First-principles data

## Cu4MnTe4 (I-42m, #121)
TM results
magnetization M: 0.38 μ_B/atom

## PdNiCu2 (R-3m, #166), (10-10) surface plane, film 6.7 angstroms in thickness
HISS results
magnetization M: 0.25 μ_B/atom

## NpPd2Si2 (I4/mmm, #139)
r2SCAN-L results
remark: not the ground state
magnetization M: 0.76 μ_B/atom

## BaYb2NiO5, (100)-oriented film, ≈7-Å-thick layer
MGGAC results
remark: 4f moments left out
magnetization M: 0.22 μ_B/atom

## MnPtGe (P-6m2, #187), (11-20) surface plane, film 6.4 angstroms in thickness
HSE06 results
magnetization M: 1.46 μ_B/atom

## FeCo4Ni8 (C2/m, #12), (001) surface plane, film 10.1 angstroms in thickness
LDA results
magnetization M: 1.14 μ_B/atom

## Mn2Ge (I4/mmm, #139), (001) surface plane, film 12.3 angstroms in thickness
HSE06 results
magnetization M: 2.69 μ_B/atom

## monoclinic wolframite-type CuWO4 (P2/c)
r2SCAN results
remark: not the ground state
magnetization M: 0.17 μ_B/atom

## florenskyite (TiFeP), (001) surface plane, film 13.4 angstroms in thickness
PBEsol results
magnetization M: 0.17 μ_B/atom

## MnNi2 (I41/amd), (001) surface, 5.4 Å film
LDA results
magnetization M: 1.43 μ_B/atom

## Ruddlesden-Popper Sr3Fe2O6, (101) surface plane, film 7.5 angstroms in thickness
PBEsol results
remark: not the ground state
magnetization M: 0.78 μ_B/atom

## PuNiC2 (Amm2, #38)
TM results
magnetization M: 1.34 μ_B/atom